{"compound": "Co₂NiRuAl₄", "space_group": "Pmm2", "method": "OFR2", "magnetic moment per atom [μ_B/atom]": 0.05}
{"compound": "AuNi₄In", "space_group": "Cmmm", "method": "HSEsol", "remark": "doubtful: it relaxed to a cell whose proportions differ from the given one's by over 8%", "DOS near EF (about ±0.2 eV) [states/eV per atom]": 0.547}
{"compound": "WMo4Si3", "space_group": "I4/mcm", "method": "LAK", "DOS near EF (about ±0.4 eV) [states/eV per atom]": 0.593}
{"compound": "face-centered cubic W", "method": "vdW-DF-cx", "remark": "doubtful: the cell is unstable against strain in DFT", "elastic constant C11 [GPa]": 82.51, "elastic constant C12 [GPa]": 428.2, "elastic constant C44 [GPa]": -139.9}